First-principles data

AuCu3-type YSn3 in Pm-3m, (111) surface, 5.4 Å film by DFT-LDA (remark: doubtful) -> DOS within ~0.2 eV of E_F 0.780 states/eV per atom